Simulation summary

Q: What does r²SCAN ΔSCF on r²SCAN+rVV10 geometries give for a C atom (in CO; bonded to O, and to Ir of the surface; one of 2 alike) of reacted Mo(CO)6 (split into C4MoO4 (on Ir) and 2 × CO (on Ir)) on pristine iridium (111) substrate (areal coverage of 0.98 per square nanometer) (remark: not checked against measurements; other products may be lower)?
A: The core-level C 1s binding-energy shift (relative to C bonded to O and Mo in gaseous hexacarbonylmolybdenum, after adding the adsorbate-free surface's work function) is -1.72 eV, the initial-state part of the C 1s shift (relative to C bonded to O and Mo in gaseous hexacarbonylmolybdenum, after adding the adsorbate-free surface's work function) is 0.63 eV and the final-state (screening) part of the C 1s shift (relative to C bonded to O and Mo in gaseous hexacarbonylmolybdenum, after adding the adsorbate-free surface's work function) is -2.35 eV.

Q: What does r²SCAN ΔSCF on r²SCAN+rVV10 geometries give for a C atom (in C4F4; bonded to 2 C, and to 3 Mo of the surface) of reacted hexafluorobutadiene (split into C4F4 (on Mo) and 2 × F (on Mo)) on pristine molybdenum (110) substrate (areal coverage of 0.89 per square nanometer) (remark: not checked against measurements; other products may be lower)?
A: The core-level C 1s binding-energy shift (relative to C bonded to 2 C and F in gaseous C4F6, after adding the adsorbate-free surface's work function) is -5.92 eV, the initial-state part of the C 1s shift (relative to C bonded to 2 C and F in gaseous C4F6, after adding the adsorbate-free surface's work function) is -2.22 eV and the final-state (screening) part of the C 1s shift (relative to C bonded to 2 C and F in gaseous C4F6, after adding the adsorbate-free surface's work function) is -3.70 eV.

Q: What does RPBE ΔSCF on r²SCAN+rVV10 geometries give for a C atom (in C10H10Co2O4; bonded to C and 2 Co, and to 3 Rh of the surface) of reacted dicobalt hexacarbonyl tert-butylacetylene (split into C10H10Co2O4 (on Rh) and 2 × CO (on Rh)) on pristine rhodium (111) substrate (areal coverage of 1.01 per square nanometer) (remark: not checked against measurements; other products may be lower)?
A: The core-level C 1s binding-energy shift (relative to C bonded to H, C and 2 Co in gaseous CCTBA, after adding the adsorbate-free surface's work function) is -1.04 eV.

Task: estimate the HSE06 ΔSCF result for a C atom (bonded to 3 Si at 1.79 to 1.80 Å; 0.0 Å from the defect's centre; 0.7 Å into the 4H-SiC from the interface) at a C dangling bond (backed by three Si) (charge -1; 0.7 Å into the 4H-SiC from the interface) in a stack of nitrided SiO2 on 4H-SiC(11-20) (remark: atoms' shifts narrowly missed their lab check; one small model of the interface).
Answer: core-level C 1s binding-energy shift (relative to the mean line inside the 4H-SiC without the defect) -2.06 eV

Task: estimate the r²SCAN ΔSCF on r²SCAN+rVV10 geometries result for a C atom (in C8H18MoN2; bonded to 3 H and C; one of 6 alike) of the adsorbed product of the step O-Mo(NtBu)2(NMe2)* + H → O-Mo(NtBu)2* + HNMe2 (earlier: Mo(NtBu)2(NMe2)2 binds at O-H and loses NMe2 as HNMe2) on α-cristobalite SiO2(101) with 4.9 single silanols per nm² (coverage 0.61 per nm²) (remark: not checked against measurements; the product may have lower forms).
Answer: core-level C 1s binding-energy shift (relative to C bonded to 3 H and C in gaseous Mo(NtBu)2(NMe2)2) 0.16 eV, initial-state part of the C 1s shift (relative to C bonded to 3 H and C in gaseous Mo(NtBu)2(NMe2)2) 0.51 eV and final-state (screening) part of the C 1s shift (relative to C bonded to 3 H and C in gaseous Mo(NtBu)2(NMe2)2) -0.35 eV

Task: estimate the PBEsol ΔSCF on r²SCAN+rVV10 geometries result for a C atom (bonded to 3 F and C; one of 2 alike) of intact adsorbed hexafluoroacetylacetone (enol) on hydroxylated monoclinic HfO2(-111), with 2.3 terminal OH and 2.3 bridging OH per nm² (coverage 0.76 per nm²) (remark: not checked against measurements; at best metastable, as a reacted form is lower; a bond of the surface opens).
Answer: core-level C 1s binding-energy shift (relative to C bonded to 3 F and C in gaseous Hhfac, 1.34, 1.34, 1.34 and 1.52 Å from its heavy neighbours) -1.60 eV

Task: estimate the PBEsol ΔSCF on r²SCAN+rVV10 geometries result for a C atom (in C5H5; bonded to H and 2 C) of reacted MgCp2 (split into C5H5Mg (on Cu) and C5H5 (on Cu)) on pristine copper (111) substrate (areal coverage of 1.14 per square nanometer) (remark: not checked against measurements; other products may be lower).
Answer: core-level C 1s binding-energy shift (relative to C bonded to H, 2 C and Mg in gaseous MgCp2, after adding the adsorbate-free surface's work function) -0.88 eV

Task: estimate the r²SCAN ΔSCF on r²SCAN+rVV10 geometries result for a C atom (bonded to 2 H and 2 C) of intact adsorbed EtCOOH on bare alpha-Al2O3 (0001) (areal coverage of 0.73 per square nanometer) (remark: not checked against measurements; at best metastable, as a reacted form is lower).
Answer: core-level C 1s binding-energy shift (relative to C bonded to 2 H and 2 C in gaseous EtCOOH) -0.16 eV, initial-state part of the C 1s shift (relative to C bonded to 2 H and 2 C in gaseous EtCOOH) 0.78 eV and final-state (screening) part of the C 1s shift (relative to C bonded to 2 H and 2 C in gaseous EtCOOH) -0.94 eV

Q: What does r²SCAN ΔSCF on r²SCAN+rVV10 geometries give for a C atom (bonded to O and Mo; one of 3 alike) of intact adsorbed Mo(CO)6 on pristine cobalt (0001) substrate (areal coverage of 1.19 per square nanometer) (remark: not checked against measurements; at best metastable, as a reacted form is lower)?
A: The core-level C 1s binding-energy shift (relative to C bonded to O and Mo in gaseous hexacarbonylmolybdenum, after adding the adsorbate-free surface's work function) is -2.54 eV, the initial-state part of the C 1s shift (relative to C bonded to O and Mo in gaseous hexacarbonylmolybdenum, after adding the adsorbate-free surface's work function) is 0.04 eV and the final-state (screening) part of the C 1s shift (relative to C bonded to O and Mo in gaseous hexacarbonylmolybdenum, after adding the adsorbate-free surface's work function) is -2.58 eV.

Q: What does PBEsol ΔSCF on r²SCAN+rVV10 geometries give for a C atom (bonded to 3 H and N; one of 2 alike) of intact adsorbed SiH3(NMe2) on pristine surface of amorphous InGaZnO4 (areal coverage of 0.86 per square nanometer) (remark: not checked against measurements; one small patch, and a learned potential made the glass; at best metastable, as a reacted form is lower)?
A: The core-level C 1s binding-energy shift (relative to C bonded to 3 H and N in gaseous SiH3(NMe2)) is -0.44 eV.

Q: What does r²SCAN ΔSCF on r²SCAN+rVV10 geometries give for a C atom (in C6H18HfN3; bonded to 3 H and N; one of 6 alike) of the adsorbed product of the step Hf(NMe2)4 → Hf(NMe2)3* + NMe2* on clean GaN(10-10) slab (areal coverage of 1.01 per square nanometer) (remark: not checked against measurements; the product may have lower forms)?
A: The core-level C 1s binding-energy shift (relative to C bonded to 3 H and N in gaseous Hf(NMe2)4) is 0.37 eV, the initial-state part of the C 1s shift (relative to C bonded to 3 H and N in gaseous Hf(NMe2)4) is 1.46 eV and the final-state (screening) part of the C 1s shift (relative to C bonded to 3 H and N in gaseous Hf(NMe2)4) is -1.09 eV.

Q: What does HSE06 ΔSCF on r²SCAN+rVV10 geometries give for a C atom (in C3H9Si; bonded to 3 H and Si; C-Si 1.87 Å) of the adsorbed product of the step SiMe3(NMe2) → SiMe3* + NMe2* on bare β-Si3N4(0001) (coverage 0.67 per nm²) (remark: not checked against measurements; the surface is metastable, as it has a lower form; the product may have lower forms)?
A: The core-level C 1s binding-energy shift (relative to C bonded to 3 H and Si in gaseous SiMe3(NMe2)) is 0.06 eV.